* TiSn<sub>2</sub> (Fddd, No. 70), in the MoSn<sub>2</sub> lattice: r2SCAN meta-GGA Debye temperature from elastic constants 292.1 K
* Lu<sub>3</sub>NbO<sub>7</sub> (Pnma, No. 62): HSE06 hybrid DFT Debye temperature from elastic constants 439.0 K
* CsHAs<sub>2</sub>MoO<sub>9</sub> (P2<sub>1</sub>/c, No. 14): HSE06 hybrid DFT Debye temperature from elastic constants 209.1 K
* Ta<sub>2</sub>S<sub>5</sub> (Cmmm, No. 65): DFT (PBEsol) Debye temperature from elastic constants 318.4 K
* ZnSc<sub>2</sub>O (R-3m, No. 166), in the MgSc<sub>2</sub>O lattice: r2SCAN meta-GGA Debye temperature from elastic constants 405.2 K
* In<sub>3</sub>Al<sub>2</sub>PSb<sub>4</sub> (C2, No. 5): MACE-MPA-0+D3(BJ) (machine-learned potential) Debye temperature from elastic constants 221.1 K
* InBPAs (Pmn2<sub>1</sub>, No. 31): MACE-MPA-0 (machine-learned potential) Debye temperature from elastic constants 295.6 K
* Ca<sub>2</sub>ScAgTe<sub>4</sub> (P2/m, No. 10): r2SCAN meta-GGA Debye temperature from elastic constants 228.0 K
* BaPbHf<sub>2</sub>O<sub>6</sub> (Pmm2, No. 25): DFT (PBEsol) Debye temperature from elastic constants 413.3 K
* HfSe<sub>2</sub> (Pa-3, No. 205): rev-vdW-DF2 Debye temperature from elastic constants 240.9 K
* AuCu<sub>2</sub>Al (P2<sub>1</sub>/m, No. 11): PET-OMAD-S (machine-learned potential) Debye temperature from elastic constants 237.4 K
* Ge<sub>3</sub>SeTe<sub>2</sub> (Immm, No. 71): AM05 Debye temperature from elastic constants 291.0 K